Simulation summary

r2SCAN+SOC predicts that LaYGeSe (11$\bar{2}$0) (R3m, #160) (t$_{film}$ = 4.2 Å) has an electron affinity of 2.92 eV.
LDA predicts that CaBi$_2$O$_6$ (11$\bar{2}$0) (P$\bar{3}$1m, #162) (t$_{film}$ = 11.1 Å) has an electron affinity of 6.57 eV.
vdW-DF3-opt2 predicts that a (110) film of LaCN2F (about 13 Å thick (on the ordered crystal's own axes), with Cl for the outermost F) has an electron affinity of 3.53 eV.
r2SCAN predicts that ScWN$_3$ (001) (P2$_1$/m, #11) (t$_{film}$ = 15.0 Å) has an electron affinity of 3.66 eV.